DFT results

With r²SCAN, we obtain for magnesium beryllium cadmium selenide (Mg3BeCd2Se6) in P1 a direction-averaged hole mass mh (harmonic mean) of 0.468 m₀ and an excess enthalpy over a mechanical mixture of Cc Be2CdSe3 and Cc Mg2CdSe3 of 14.00 meV atom⁻¹.